r²SCAN and r²SCAN+rVV10 run on C4H12BKO12Sr (P1, no. 1) (remark: signs depend on the cell's orientation) finished: r23 = -0.34 pm/V, r21 = 0.23 pm/V, r51 = -0.14 pm/V, r52 = -0.11 pm/V, r53 = 0.11 pm/V, r32 = 0.11 pm/V
DFT-r2SCAN run on CuZn3InS5 (P1) (remark: signs depend on the cell's orientation) finished: r61 = -0.10 pm/V, r22 = 0.07 pm/V, r43 = -0.04 pm/V, r41 = -0.02 pm/V, r63 = 0.02 pm/V, r52 = -0.01 pm/V
r²SCAN and r²SCAN+rVV10 run on ZnIn2Te3S (P1, no. 1) (remark: signs depend on the cell's orientation) finished: r63 = -5.57 pm/V, r52 = -5.07 pm/V, r41 = -4.88 pm/V, r53 = 1.33 pm/V, r13 = 1.09 pm/V, r31 = 0.81 pm/V
r²SCAN and r²SCAN+rVV10 run on CaYAsSe (R3m, no. 160) (remark: signs depend on the cell's orientation) finished: r22 = -1.28 pm/V, r13 = -1.26 pm/V, r33 = -0.91 pm/V, r51 = -0.26 pm/V
r²SCAN and r²SCAN+rVV10 run on Ga3AsSe3 (Cm, no. 8) (remark: signs depend on the cell's orientation) finished: r42 = 3.43 pm/V, r23 = 3.29 pm/V, r31 = 2.25 pm/V, r11 = -2.19 pm/V, r53 = 2.16 pm/V, r21 = 1.18 pm/V
DFT-r2SCAN run on ordered Mg0.75Cd0.25O (Pmn2_1, no. 31) (remark: signs depend on the cell's orientation) finished: r33 = -3.53 pm/V, r13 = 1.24 pm/V, r23 = 1.23 pm/V, r42 = 1.08 pm/V, r51 = 1.01 pm/V
DFT-r2SCAN run on Sr2ZnSnS5 (Cmc21) (remark: signs depend on the cell's orientation) finished: r13 = 1.52 pm/V, r23 = -1.21 pm/V, r51 = 1.03 pm/V, r42 = -0.31 pm/V, r33 = 0.02 pm/V
DFT-r2SCAN run on KZn2(BO3)Cl2 (R32, no. 155) (remark: signs depend on the cell's orientation) finished: r11 = -0.51 pm/V, r41 = 0.14 pm/V
DFT-r2SCAN run on InAl2N3 (Cc, no. 9) (remark: signs depend on the cell's orientation) finished: r33 = -1.19 pm/V, r11 = 0.56 pm/V, r62 = -0.50 pm/V, r21 = -0.50 pm/V, r23 = 0.30 pm/V, r13 = 0.29 pm/V
DFT-r2SCAN run on Zn2InSbO6 (R3, no. 146) (remark: signs depend on the cell's orientation) finished: r13 = -1.97 pm/V, r33 = -1.11 pm/V, r51 = -0.79 pm/V, r11 = -0.55 pm/V, r22 = 0.25 pm/V, r41 = 0.00 pm/V
DFT-r2SCAN run on Ba5(BO3)3(CN) (C2221) (remark: signs depend on the cell's orientation) finished: r63 = 0.49 pm/V, r52 = 0.18 pm/V, r41 = 0.01 pm/V
r²SCAN and r²SCAN+rVV10 run on selenium (Se) (C222_1, no. 20) (remark: signs depend on the cell's orientation) finished: r63 = -3.87 pm/V, r41 = -3.07 pm/V, r52 = -2.84 pm/V
DFT-r2SCAN run on Ca4Ta6O19 (I23, no. 197) (remark: signs depend on the cell's orientation) finished: r41 = 2.55 pm/V
DFT-r2SCAN run on Ba3Ge6O9N4 (P3, no. 143) (remark: signs depend on the cell's orientation) finished: r51 = 0.67 pm/V, r41 = 0.37 pm/V, r33 = 0.31 pm/V, r22 = 0.29 pm/V, r13 = 0.12 pm/V, r11 = -0.06 pm/V
r²SCAN and r²SCAN+rVV10 run on CuAlGeTe4 (I-4, no. 82) (remark: signs depend on the cell's orientation) finished: r63 = 7.83 pm/V, r41 = 7.80 pm/V, r51 = 3.61 pm/V, r13 = 2.32 pm/V
DFT-r2SCAN run on SrGeS2 (Pm, no. 6) (remark: signs depend on the cell's orientation) finished: r62 = 43.7 pm/V, r11 = 8.21 pm/V, r42 = 8.09 pm/V, r21 = 7.72 pm/V, r31 = -2.46 pm/V, r51 = 1.81 pm/V